{"compound": "C₆H₁₆CoN₁₀O₈", "space_group": "P-1", "system": "(001) plane strained biaxially by +3.6%", "method": "r2SCAN+D3(BJ)", "largest spin moment on one atom [μB]": 2.677}
{"compound": "U₃ReO₁₂", "space_group": "Im-3m", "system": "(110) plane strained biaxially by +0.75%", "method": "LDA+U", "largest spin moment on one atom [μB]": 0.398}